crystal; space group; system; functional; remark; result
orthorhombic AgAlOSe; Pmm2, orthorhombic; under 1 GPa; PBE+D3(BJ); -; calculated bandgap energy 0.0 eV
trigonal NbSSe; P-3m1, trigonal; -; GFN1-xTB (tight binding); -; volume 17 Å3/atom
tetragonal LiSnS3; P4mm, tetragonal; -; DFT-PBE; -; formation energy -0.3 eV per atom
orthorhombic MgFeCr4O8; Imm2, orthorhombic; -; DFT-PBE; -; net spin moment 0.3 μB/atom
tetragonal Ca4PBiO; I4mm, tetragonal; (100)-plane biaxial strain: -0.5%; HSE06@PBE; -; calculated direct band gap 2.042 eV
trigonal Ge2Sc2Te5; P-3m1, trigonal; +3% [1-100] uniaxial strain; DFT (LDA); doubtful; effective mass of electrons 0.33 m₀
trigonal GeBi2In2S7; P-3m1, trigonal; -; rev-vdW-DF2; -; effective mass of electrons 0.28 m₀
CaMgAsI; Pmm2; +1.5% biaxial strain in the (001) plane, other dimensions held; DFT-PBEsol; -; "mean NN distance 2.749 angstrom; distance from iodine to the closest atom in its first coordination shell 3.106 angstrom; maximum first-shell I–neighbour separation r_max 3.158 angstrom"
CdZn3S2Se2; P3m1; -; DFT-r2SCAN; without LO-TO splitting; highest optical phonon frequency at Γ 322 cm-1
orthorhombic WCoSi; Amm2, orthorhombic; uniaxial [010] strain of +1.6%, laterally clamped; DFT-PBE; -; "mean NN distance 2.426 angstrom; distance from cobalt to the closest atom in its first coordination shell 2.261 angstrom; maximum first-shell Co–neighbour separation r_max 2.818 angstrom"
HgZnSTe; R3m; at 6 GPa; DFT (LDA); -; wavenumber of the lowest-lying optical phonon at the Brillouin zone centre (negative if imaginary) 21.06 cm-1
rhombohedral BiSb3Te6; R3m, rhombohedral; -; PBE+D3(BJ); -; formation energy -0.2 eV per atom
hexagonal ScInO3; P6_3/mmc, hexagonal; -; DFT (LDA); -; "wavenumber of the lowest-lying optical phonon at the Brillouin zone centre (negative if imaginary) 70.49 cm-1; ε_∞ (isotropic average) 4.675; direction-averaged n(0) 2.162; birefringence Δn (n_e − n_o) -0.023"
trigonal ordered Cd0.25Zn0.75S; P3m1, trigonal; -; DFT-PBEsol; -; volume 21 Å3/atom
tetragonal LiInO2; -; -1% [001] uniaxial strain; PET-OMAD-S (machine-learned potential); -; volume 11 Å3/atom
orthorhombic Fe3Co2Ni; Cmmm, orthorhombic; -3% [100] uniaxial strain; PET-OMat-S (machine-learned potential); -; "elastic strain energy 4.369 meV/atom; uniaxial stress (tension positive) -3.882 GPa"
rhombohedral BaCO3; R32, rhombohedral; -; PBE+D3; doubtful: it includes the strain energy of another functional's geometry; relative energy vs. the P63/mmc polymorph -37.68 meV/atom
orthorhombic TiTa; Cmmm, orthorhombic; +1.2% [100] uniaxial strain; CHGNet 0.3.0 (machine-learned potential); -; volume 18 Å3/atom
trigonal Ge3C2S2; P3, trigonal; (0001)-plane biaxial strain: +2%; DFT-r2SCAN; -; strain component in the direction normal to (0001) -0.123 %
monoclinic ordered GaP0.375As0.625; P2, monoclinic; -; DFT (LDA); -; calculated bandgap energy 0.8 eV
trigonal RuIr2Co3; P3m1, trigonal; -; DFT-PBE; -; net spin moment 0.8 μB/atom
trigonal InGa2As2Sb; P3m1, trigonal; -; DFT-PBEsol; -; "cell length a 4.201 angstrom; unit cell dimension c 10.41 angstrom; ρ 5.489 g/cm³; mean NN distance 2.543 angstrom; distance from gallium to the closest atom in its first coordination shell 2.467 angstrom; maximum first-shell Ga–neighbour separation r_max 2.645 angstrom"
PtNi3Ge4; Pm; -; PET-OMat-S (machine-learned potential); -; compression modulus 132 GPa
orthorhombic SnSi2CGe2; Imm2, orthorhombic; (001)-plane biaxial strain: +1%; DFT-PBEsol; -; volume 19 Å3/atom